Calculations on Ga5Sb2AsTe3 (Pmm2) with HISS yield a calculated Eg (direct) of 0.857 eV.
With HSEsol, we obtain for CaBePH (P3m1) a calculated VBM–CBM gap of 1.66 eV.
Calculations on BeSnPBi (Cc) with PBEsol (remark: without LO-TO splitting) yield an ω_max(Γ) of 612 cm⁻¹.
With r2SCAN, we obtain for MnTiVSe4 (Cm) (uudd state) a maximum spin magnetic moment on a single atom of 4.305 μB.
With r2SCAN+D3(BJ), we obtain for TaW4S9Te (R3m) an average volume per atom of 18.8 Å³/atom.
Calculations on ordered Cd0.8Hg0.2S0.8Te0.2 (Cm) (biaxially strained by +0.8% in the (001) plane) with mBEEF yield a calculated Eg (direct) of 0.681 eV.
With PBEsol, we obtain for MgReS4 (Cmmm) an average volume per atom of 19.7 Å³/atom.
Calculations on Ga4PAsSb2 (Amm2) (at 0.5 GPa) with sX-LDA yield a calculated VBM–CBM gap of 0.38 eV.
Experiment gives unstrained SiO2 (quartz, P3121) a band gap of 9.0 eV (approximate). Calculations on beta-cristobalite SiO2 (I-42d) (shear strain of +4.5% between the [100] and [001] directions) with SG4 yield a calculated VBM–CBM gap of 5.83 eV.
Calculations on NbMo6 (R-3m) (biaxially strained by +2.4% in the (0001) plane) with PBEsol yield an average volume per atom of 16.0 Å³/atom.
Calculations on ordered In2.5Ga0.5AlNP3 (Cm) (uniaxial strain ∥ [001]: +1%) with PBEsol yield a calculated VBM–CBM gap of 0.00 eV.
With LDA, we obtain for ordered Mo0.75W0.25Te2 (Imm2) a calculated Eg (direct) of 0.940 eV.
In the lab, TiO2 (anatase, I41/amd) shows a smallest direct gap of 3.5 eV. Calculations on TiO2 (Cmc21) with r2SCAN yield a calculated Eg (direct) of 3.775 eV.
Calculations on an isolated sheet of ScTeCl with LDA yield a calculated VBM–CBM gap of 0.64 eV.
With RPA@r2SCAN, we obtain for ordered Ni3Si0.5Ge0.5 (P4/mmm) (P4/mmm ordered phase, 67% dissimilar pairs) an E − E(Fm-3m ordering) of -19.55 meV per atom.
Calculations on Cu4Al3 (R3) with EAM (force field) yield an average volume per atom of 12.8 Å³/atom.
With PBEsol, we obtain for Li4Nb4SO7 (Cm) (biaxially strained by +2.25% in the (001) plane) an average volume per atom of 10.6 Å³/atom.
Calculations on MnGa6 (Cmcm) with PBEsol yield an E_form of -0.07 eV/atom.
Calculations on ordered Zn2S0.5Se0.5Po (I-42m) (uniaxial strain ∥ [110]: +3%) with PBEsol yield an average volume per atom of 25.8 Å³/atom.
Calculations on CrAu5 (C2/m) (uniaxial strain ∥ [001]: +1%) with PBEsol yield a density of states within about 0.4 eV of the Fermi energy of 0.436 states/eV per atom, a maximum spin magnetic moment on a single atom of 3.534 μB, a strain energy Es of 0.587 meV per atom and a tension-positive uniaxial stress of 1.256 GPa.
With PBEsol, we obtain for Sr3MoO6 (P21/c) (-1% biaxial strain in the (100) plane) a strain energy Es of 1.402 meV per atom and a ⟨σ∥⟩ (tension positive) of -1.371 GPa.
With HSE06+D3, we obtain for C4H12Br4CuN2 (C2/c) a calculated VBM–CBM gap of 2.24 eV.
Calculations on TiIr (P4/mmm) (uniaxial strain ∥ [001]: -0.8%) with PET-OMat-S (machine-learned potential) yield a strain energy Es of 0.627 meV per atom and a tension-positive uniaxial stress of -1.678 GPa.
With SevenNet-l3i5 (machine-learned potential), we obtain for In7P4As3 (R3m) (R3m ordered phase, 29% dissimilar pairs) an elastic modulus C44 of 24.74 GPa, a Poisson's ratio from the Hill-averaged bulk and shear moduli of 0.279, a theoretical Vickers hardness (Hv, empirical model) of 4.153 GPa, a polycrystalline longitudinal sound velocity of 4.271 km s⁻¹, a S-wave velocity of the polycrystalline material of 2.364 km s⁻¹ and a θD^el of 258.9 K.